Calculated properties

HSE06 + spin-orbit coupling predicts that holes in AgInSe2 in Pna21 has a Seebeck coefficient (1e+18 cm⁻³ doping, 300 K) of 457 uV/K, a Seebeck coefficient (1e+19 cm⁻³ doping, 300 K) of 269 uV/K, a Seebeck coefficient (1e+20 cm⁻³ doping, 300 K) of 126 uV/K and a Seebeck coefficient (1e+21 cm⁻³ doping, 300 K) of 42 uV/K.
r2SCAN + spin-orbit coupling predicts that electrons in C10H18O4Pb in P-1 (remark: The electrons are so heavy that they may hop rather than move in bands, which the calculation assumes) has a Seebeck coefficient (1e+18 cm⁻³ doping, 300 K) of -665 uV/K, a Seebeck coefficient (1e+19 cm⁻³ doping, 300 K) of -467 uV/K, a Seebeck coefficient (1e+20 cm⁻³ doping, 300 K) of -266 uV/K and a Seebeck coefficient (1e+21 cm⁻³ doping, 300 K) of -54 uV/K.
r2SCAN + spin-orbit coupling gives holes in Na3RuH7 in P42/mnm (remark: The holes are so heavy that they may hop rather than move in bands, which the calculation assumes) a Seebeck coefficient (1e+18 cm⁻³ doping, 300 K) of 838 uV/K, a Seebeck coefficient (1e+19 cm⁻³ doping, 300 K) of 640 uV/K, a Seebeck coefficient (1e+20 cm⁻³ doping, 300 K) of 441 uV/K and a Seebeck coefficient (1e+21 cm⁻³ doping, 300 K) of 242 uV/K.
r2SCAN + spin-orbit coupling gives holes in BaMg4Ge3 in #123 (remark: The undoped crystal's own electrons and holes change the coefficient by 10 μV/K or more up to 10²⁰ per cm³ at 300 K, up to 10²¹ at 600 K and up to 10²¹ at 900 K, and the second set's often at heavier doping and lower temperature too. Those values hang on the overlap, and on giving electrons and holes the same relaxation time. r2SCAN can close a real gap. HSE06 gives these bands no gap) a Seebeck coefficient (1e+18 cm⁻³ doping, 300 K) of 32 uV/K, a Seebeck coefficient (1e+19 cm⁻³ doping, 300 K) of 33 uV/K, a Seebeck coefficient (1e+20 cm⁻³ doping, 300 K) of 41 uV/K and a Seebeck coefficient (1e+21 cm⁻³ doping, 300 K) of 48 uV/K.